{"formula": "an isolated pair of neutral H and La atoms", "case": "lowest electronic state found, classical scattering by the repulsive part of the potential, by centre-of-mass energy", "xc": "scalar-relativistic ωB97M-V", "remark": "not checked against measurements", "momentum-transfer cross section (at 100 eV) [Å²]": 1.35, "momentum-transfer cross section (at 300 eV) [Å²]": 0.616, "momentum-transfer cross section (at 1000 eV) [Å²]": 0.224, "momentum-transfer cross section (at 3000 eV) [Å²]": 0.0737}
{"formula": "an isolated pair of neutral Mg and Sb atoms", "case": "lowest electronic state found, classical scattering by the repulsive part of the potential, by centre-of-mass energy", "xc": "scalar-relativistic MP2", "remark": "not checked against measurements; less sure, as one determinant describes the pair poorly", "momentum-transfer cross section (at 100 eV) [Å²]": 3.79, "momentum-transfer cross section (at 300 eV) [Å²]": 2.28, "momentum-transfer cross section (at 1000 eV) [Å²]": 1.14}
{"formula": "free pair of neutral phosphorus and bismuth atoms", "case": "energies in the center-of-mass system, classical scattering by the repulsive branch of the lowest state identified", "xc": "scalar-relativistic PBE0", "remark": "not checked against measurements", "momentum-transfer cross section (at 100 eV) [Å²]": 4.51, "momentum-transfer cross section (at 300 eV) [Å²]": 2.75, "momentum-transfer cross section (at 1000 eV) [Å²]": 1.46, "momentum-transfer cross section (at 3000 eV) [Å²]": 0.735}
{"formula": "free pair of neutral aluminum and titanium atoms", "case": "energies in the center-of-mass system, classical scattering by the repulsive branch of the lowest state identified", "xc": "scalar-relativistic LDA", "remark": "not checked against measurements", "momentum-transfer cross section (at 100 eV) [Å²]": 3.11, "momentum-transfer cross section (at 300 eV) [Å²]": 1.73, "momentum-transfer cross section (at 1000 eV) [Å²]": 0.761, "momentum-transfer cross section (at 3000 eV) [Å²]": 0.339}